Computed values

| formula | system | functional | remark | result |
|---|---|---|---|---|
| SiO₂/Si(110) | O atom (bonded to 2 Si at 1.63 to 1.64 Å with an angle of 144°; 3.3 Å from the defect's centre; 0.9 Å into the amorphous SiO2 from the interface) at a Si dangling bond (backed by three Si, a centre of the Pb family) (charge +1; 1.0 Å into the Si from the interface) in a stack | HSE06 hybrid DFT | one small model of the interface | IAO-derived net atomic charge q(O) in the ground state -0.90 e |
| O segregant at the Ti-terminated Rh(111)/TiN(111) coincidence interface | solute coverage 1 atom per 1.00 nm², 16:13 coincidence cell, 13.9° rotation, TiN strained -0.4% and -0.4% | r2SCAN meta-GGA | not checked against measurements; an idealized interface, with no sites tried inside the TiN | min E_seg vs. interstitial solute in bulk Rh (E_seg < 0: segregation favored) -2.79 eV |
| gas-phase dissociative electron attachment e⁻ + CuH(acac) → Cu(acac) + H⁻ | acac: acetylacetonato | B2GP-PLYP-D3(BJ)//ωB97X-D3(BJ) | not checked against measurements | thermochemical reaction threshold ΔE(0 K) 0.68 eV |
| elementary step CH₂CHO* + * → CHCHO* + H* on Cu(111) | - | r²SCAN+rVV10//rev-vdW-DF2 | not checked against measurements | reaction energy relative to isolated adsorbed species, without coadsorbate interactions 0.32 eV |